DFT results

wurtzite AlN (space group P63mc), -1.5% uniaxial strain along [1-100] by PET-MAD-S 1.6 (machine-learned potential) → energy difference ΔE with respect to the unstrained lattice 2.333 meV atom⁻¹, σ_uniaxial (tensile > 0) -4.872 GPa
tetragonal Ge2Si (space group I41/amd), +2% isotropic strain within the (001) plane by GGA-PBEsol → energy difference ΔE with respect to the unstrained lattice 7.339 meV atom⁻¹, mean in-plane stress σ∥ (positive = tensile) 2.622 GPa
trigonal ordered Ga0.5Al0.5P (space group P3m1), ε = +2% along [0001], all other strain components zero by GGA-PBE → energy difference ΔE with respect to the unstrained lattice 4.386 meV atom⁻¹, σ_uniaxial (tensile > 0) 3.293 GPa
wurtzite ZnO (space group P63mc), +3.6% biaxial strain in the (0001) plane, other dimensions held by PET-MAD-S 1.6 (machine-learned potential) → energy difference ΔE with respect to the unstrained lattice 30.07 meV atom⁻¹, mean in-plane stress σ∥ (positive = tensile) 10.56 GPa
rhombohedral Al2NP (space group R3m), (0001) in-plane biaxial strain of -2.4%, no out-of-plane cell relaxation by PBE+D3(BJ) → energy difference ΔE with respect to the unstrained lattice 14.24 meV atom⁻¹, mean in-plane stress σ∥ (positive = tensile) -6.694 GPa
cubic Mg2GeO4 (space group Fd-3m), +1.5% isotropic strain within the (001) plane by rigid-ion Morse (force field) → energy difference ΔE with respect to the unstrained lattice 3.573 meV atom⁻¹, mean in-plane stress σ∥ (positive = tensile) 3.586 GPa
3C-SiC, ε_[110] = +1.6%, uniaxial by PET-MAD-S 1.6 (machine-learned potential) → energy difference ΔE with respect to the unstrained lattice 3.289 meV atom⁻¹, σ_uniaxial (tensile > 0) 6.419 GPa